First-principles data

When MgIn₂S₄ (I4̄2m, no. 121) (keeping the MgIn₂Se₄ lattice) is calculated with GGA-PBEsol, the theoretical energy band gap is 1.44 eV.